* PrNpO4 [R-3m]: r²SCAN local magnetic moment on Np excluding 4f moments 1.82 Bohr magnetons
* rhombohedral NdMn3V4O12 [R-3, no. 148]: r2SCAN+U local magnetic moment on Mn excluding 4f moments 3.65 Bohr magnetons
* monoclinic Cs3Er2PuS6 [C2/m, no. 12]: r2SCAN+rVV10 local magnetic moment on Pu excluding 4f moments 4.73 Bohr magnetons
* Tb4Bi3 [I-43d]: r2SCAN+rVV10 local magnetic moment on Tb excluding 4f moments 0.31 Bohr magnetons, local magnetic moment on Bi excluding 4f moments -0.04 Bohr magnetons
* monoclinic Pr2Nd3PuN6 [C2/m, no. 12]: r²SCAN local magnetic moment on Pu excluding 4f moments 3.96 Bohr magnetons
* rhombohedral Cs2DyNp3O12 [R-3m, no. 166]: r²SCAN local magnetic moment on Np excluding 4f moments 0.63 Bohr magnetons
* B2 SmCd: r²SCAN local magnetic moment on Sm excluding 4f moments 0.21 Bohr magnetons, local magnetic moment on Cd excluding 4f moments 0.04 Bohr magnetons
* tetragonal NdScGe [I4/mmm, no. 139]: r²SCAN local magnetic moment on Nd excluding 4f moments 0.25 Bohr magnetons, local magnetic moment on Sc excluding 4f moments 0.25 Bohr magnetons, local magnetic moment on Ge excluding 4f moments -0.06 Bohr magnetons
* DyMnO3 [Pnma]: r2SCAN+U local magnetic moment on Mn excluding 4f moments 3.34 Bohr magnetons
* α-Dy: r²SCAN local magnetic moment on Dy excluding 4f moments 0.35 Bohr magnetons
* tetragonal SmScGe [I4/mmm, no. 139]: r²SCAN local magnetic moment on Sm excluding 4f moments 0.24 Bohr magnetons, local magnetic moment on Sc excluding 4f moments 0.26 Bohr magnetons, local magnetic moment on Ge excluding 4f moments -0.06 Bohr magnetons